Computed values

ZrS3 in Cmcm, As on S's site, site 8g at 0.2 0.91 0.25, in the growth that favours it most by r²SCAN+rVV10 with HSE06 band edges => formation energy with Fermi level at valence band top (charge +3) -0.02 eV, formation energy with Fermi level at valence band top (charge +2) 0.17 eV, formation energy with Fermi level at valence band top (charge +1) 0.52 eV, formation energy with Fermi level at valence band top (charge 0) 1.31 eV, formation energy with Fermi level at valence band top (charge -1) 2.52 eV
B2 C1 S1 in I4̄2d, N at the C position (NC), growth conditions giving the lowest defect formation energy by r²SCAN with HSE06 band edges => formation energy with Fermi level at valence band top (charge +1) 0.71 eV, formation energy with Fermi level at valence band top (charge 0) 2.86 eV, formation energy with Fermi level at valence band top (charge -1) 5.74 eV
O3 Sn2 in R3̄, Cl at the O position (ClO), growth conditions giving the lowest defect formation energy by r²SCAN+rVV10 with HSE06 band edges (remark: further charges may be stable) => formation energy with Fermi level at valence band top (charge +1) -0.04 eV, formation energy with Fermi level at valence band top (charge -1) 3.00 eV
h-BN in P6₃/mmc, Co at the B position (CoB), growth conditions giving the lowest defect formation energy by r²SCAN+rVV10 with HSE06 band edges => formation energy with Fermi level at valence band top (charge +2) 3.65 eV, formation energy with Fermi level at valence band top (charge +1) 3.26 eV, formation energy with Fermi level at valence band top (charge 0) 4.78 eV, formation energy with Fermi level at valence band top (charge -1) 7.78 eV, formation energy with Fermi level at valence band top (charge -2) 13.10 eV, formation energy with Fermi level at valence band top (charge -3) 19.52 eV